Simulation summary

According to HSE06, silicon-site tungsten (W_{Si}) in 4H-SiC (global-minimum configuration found for each charge state) (remark: not checked against measurements) has a transition level above valence band (+2/+1) of 1.02 eV, a pressure coefficient of the transition level's height above the valence band (+2/+1) of 6 meV/GPa and a pressure coefficient of the transition level's depth below the conduction band (+2/+1) of -4 meV/GPa.
At the HSE06 level, hafnium-site barium (Ba_{Hf}) in baddeleyite-type HfO2 (remark: the host's gap may be too narrow) shows a transition level above valence band (-1/-2) of 1.50 eV and a transition level below conduction band (-1/-2) of 4.18 eV.
At the r2SCAN+rVV10 with HSE06 band edges level, tungsten-site cobalt (Co_{W}) in 2H-WSe2 (remark: less sure for a partly filled d or f shell; this method missed its lab check) shows a transition level above valence band (+1/0) of 0.12 eV, a transition level below conduction band (+1/0) of 1.38 eV, a transition level above valence band (0/-1) of 0.79 eV, a transition level below conduction band (0/-1) of 0.71 eV, a transition level above valence band (-1/-2) of 1.07 eV and a transition level below conduction band (-1/-2) of 0.43 eV.
According to HSE06, nitrogen-site arsenic (As_{N}) in beta-Si3N4 in P6_3/m (N site surrounded by 3 Si atoms averaging 1.74 Å away, m_tot(q = 0) = 0 μB, m_tot(q = -1) = 1 μB) (remark: one charge is never the lowest (negative U)) has a transition level above valence band (0/-1) of 5.26 eV and a transition level below conduction band (0/-1) of 0.51 eV.
At the DD-r2SCAN level, the carbon-boron pair (C_{N}–B_{Al}) in AlN (global-minimum configuration found for each charge state) (remark: not checked against measurements) shows a transition level above valence band (0/-1) of 2.55 eV, a pressure coefficient of the transition level's height above the valence band (0/-1) of 4 meV/GPa and a pressure coefficient of the transition level's depth below the conduction band (0/-1) of 40 meV/GPa.
According to HSE06, a molybdenum interstitial defect (Mo_{i}) in alpha-Al2O3 in R-3c (remark: a lower state may be missing; less sure for a partly filled d or f shell; the host's gap may be too narrow; the guest may have taken a host atom's site; this method missed its lab check) has a transition level above valence band (+5/+4) of 0.99 eV, a transition level below conduction band (+5/+4) of 7.12 eV, a transition level above valence band (+4/+3) of 2.27 eV, a transition level below conduction band (+4/+3) of 5.84 eV, a transition level above valence band (+3/+2) of 4.38 eV and a transition level below conduction band (+3/+2) of 3.73 eV.
At the rev-vdW-DF2 level, a vanadium-for-tungsten substitution paired with an adjacent hydrogen adatom in free-standing 2H-phase monolayer WS2 (remark: the same atoms are lower as another defect; such values missed their lab check) shows a transition level above valence band (0/-1) of 1.82 eV, a transition level below conduction band (0/-1) of 0.04 eV and a transition level relative to the vacuum level (0/-1) of -4.11 eV.
According to r2SCAN+rVV10, interstitial S inside the layer of free-standing monolayer GaS (remark: the same atoms are lower as another defect; such values missed their lab check) has a transition level above valence band (-1/-2) of 3.35 eV, a transition level below conduction band (-1/-2) of -0.54 eV and a transition level relative to the vacuum level (-1/-2) of -3.15 eV.